the reaction MoHCp(CO)3* → MoCp(CO)3* + H* on Mo(110) / optB88-vdW//rev-vdW-DF2 (remark: the same calculation in rev-vdW-DF2 missed its lab check; it probably has a faster way to split) / activation barrier from the adsorbed reactant: 0.01 eV / energy of the transition state relative to the gas-phase reactant: -5.22 eV
elementary step CHC(O)CHCO* + * → CC(O)CHCO* + H* on Ru(10-11) / optB88-vdW//rev-vdW-DF2 (remark: the same calculation in rev-vdW-DF2 missed its lab check) / activation barrier from the adsorbed reactant: 0.59 eV